DFT-r2SCAN run on intermetallic MgZnGa (I4mm) finished: density of states within about 0.2 eV of the Fermi level = 0.316 states/eV per atom, mean Fermi velocity = 13.19 10⁵ m/s, Drude plasma energy (mean over directions) = 9.947 eV, Drude plasma energy (in the basal plane) = 10.38 eV, Drude plasma energy (along c) = 9.022 eV, resistivity times mean free path, ρλ (mean over directions) = 7.588 10⁻¹⁶ Ω m²
DFT-PBEsol run on intermetallic WPt₂Cu (P4/mmm) finished: density of states within about 0.2 eV of the Fermi level = 0.460 states/eV per atom, mean Fermi velocity = 5.510 10⁵ m/s, shear modulus (Hill average) = 120.3 GPa, Young's modulus (Hill average) = 312.4 GPa, elastic constant C11 = 462.9 GPa, elastic constant C12 = 123.7 GPa
DFT (LDA) run on intermetallic Cu₃Ga (Fm3̄m) finished: density of states within about 0.2 eV of the Fermi level = 0.259 states/eV per atom, mean Fermi velocity = 11.96 10⁵ m/s
DFT-PBEsol run on intermetallic Pd₂AuSn₂ (P3m1) finished: density of states within about 0.2 eV of the Fermi level = 0.348 states/eV per atom, Drude plasma energy (mean over directions) = 4.957 eV, Drude plasma energy (in the basal plane) = 5.417 eV, Drude plasma energy (along c) = 3.877 eV, resistivity times mean free path, ρλ (mean over directions) = 16.90 10⁻¹⁶ Ω m², resistivity times mean free path, ρλ (in the basal plane) = 14.68 10⁻¹⁶ Ω m²
LDA (VWN) run on strontium nickel silicide SrNi₂Si₂ (I4/mmm) finished: density of states within about 0.2 eV of the Fermi level = 0.594 states/eV per atom
DFT-PBEsol run on holmium cobalt boride HoCo₃B₂ (P6/mmm), under uniaxial strain of +3% in the [112̄0] direction, other dimensions fixed (remark: doubtful: the cells may be in different spin or electronic states, so their differences needn't come from the stated change) finished: density of states within about 0.2 eV of the Fermi level = 1.014 states/eV per atom, spin polarisation near the Fermi level = -51.32 %, energy relative to the unstrained cell = -1.268 meV/atom
vdW-DF2 run on Pd8Te (I4/mmm), -2% uniaxial strain along [001] finished: density of states within about 0.2 eV of the Fermi level = 1.003 states/eV per atom
DFT (LDA) run on intermetallic CoNi₂Cu (P4/mmm) finished: density of states within about 0.2 eV of the Fermi level = 0.817 states/eV per atom, mean Fermi velocity = 3.400 10⁵ m/s, spin polarisation near the Fermi level = -56.97 %, largest spin moment on one atom = 1.632 μB
DFT-HSE06 run on intermetallic Zr₂Ta₃Ir (R3̄m) finished: density of states within about 0.2 eV of the Fermi level = 0.263 states/eV per atom
DFT-r2SCAN run on titanium platinum silicide TiPtSi (P6₃mc) finished: density of states within about 0.2 eV of the Fermi level = 0.315 states/eV per atom, Drude plasma energy (mean over directions) = 1.858 eV, Drude plasma energy (in the basal plane) = 2.058 eV, Drude plasma energy (along c) = 1.375 eV, resistivity times mean free path, ρλ (mean over directions) = 44.97 10⁻¹⁶ Ω m², resistivity times mean free path, ρλ (in the basal plane) = 42.73 10⁻¹⁶ Ω m²
DFT-HSE06 run on intermetallic CdCuZn₂ (P4/mmm), same cell size and shape as AgCuZn₂ finished: density of states within about 0.2 eV of the Fermi level = 0.138 states/eV per atom
DFT (LDA) run on tin lead silicide Sn₅Pb₂Si₃ (R3m), same cell size and shape as Sn₅Ge₂Si₃ finished: density of states within about 0.2 eV of the Fermi level = 0.149 states/eV per atom
DFT-HSE06 run on MnP-type IrSi (Pnma) (remark: doubtful: the average over energy may be far from the value at the Fermi level itself, and can even change the other way) finished: density of states within about 0.2 eV of the Fermi level = 0.240 states/eV per atom
DFT-HSE06 run on K2AuBr2Cl2 (Cmmm), -1% biaxial strain in the (001) plane finished: density of states within about 0.2 eV of the Fermi level = 0.410 states/eV per atom, energy relative to the unstrained cell = 0.498 meV/atom, mean in-plane stress, positive in tension = -0.310 GPa
optB88-vdW run on 3R-NbSe2 (R3m) finished: density of states within about 0.2 eV of the Fermi level = 0.988 states/eV per atom, mean Fermi velocity = 2.189 10⁵ m/s
GFN1-xTB (tight binding) run on NbSi4C5 (Imm2) finished: density of states within about 0.2 eV of the Fermi level = 0.601 states/eV per atom
HISS run on intermetallic YRuGa (P6̄2m) finished: density of states within about 0.2 eV of the Fermi level = 0.439 states/eV per atom
DFT-r2SCAN run on hafnium niobium carbide Hf₂NbC₂ (R3̄m) finished: density of states within about 0.2 eV of the Fermi level = 0.673 states/eV per atom, Drude plasma energy (mean over directions) = 3.840 eV, Drude plasma energy (in the basal plane) = 3.783 eV, Drude plasma energy (along c) = 3.953 eV, resistivity times mean free path, ρλ (mean over directions) = 11.48 10⁻¹⁶ Ω m², resistivity times mean free path, ρλ (in the basal plane) = 10.78 10⁻¹⁶ Ω m²
DFT-PBEsol run on intermetallic Ag₂In₃ (P3̄m1) finished: density of states within about 0.2 eV of the Fermi level = 0.395 states/eV per atom
DFT-r2SCAN run on ZrScSi₂P₂ (P4mm), same cell size and shape as ScZrSi₂As₂ (remark: doubtful) finished: density of states within about 0.2 eV of the Fermi level = 0.484 states/eV per atom
DFT-r2SCAN run on intermetallic MgGa₂ (C2/c) finished: density of states within about 0.2 eV of the Fermi level = 0.364 states/eV per atom, Drude plasma energy (mean over directions) = 8.134 eV, resistivity times mean free path, ρλ (mean over directions) = 8.664 10⁻¹⁶ Ω m²
LDA (VWN)+SOC run on hexagonal close-packed Ru, -1% [11̄00] uniaxial strain finished: density of states within about 0.2 eV of the Fermi level = 0.801 states/eV per atom, mean Fermi velocity = 6.521 10⁵ m/s
DFT-r2SCAN run on yttrium iron sulfide YFe₂S₃ (P3̄m1) (remark: not the ground state) finished: density of states within about 0.2 eV of the Fermi level = 0.448 states/eV per atom, spin polarisation near the Fermi level = -99.97 %, elastic constant C11 = 37.67 GPa, elastic constant C12 = 166.8 GPa, elastic constant C13 = 34.78 GPa, elastic constant C33 = 95.99 GPa
TM run on intermetallic RuPtGa₂ (Fm3̄m) finished: density of states within about 0.2 eV of the Fermi level = 0.390 states/eV per atom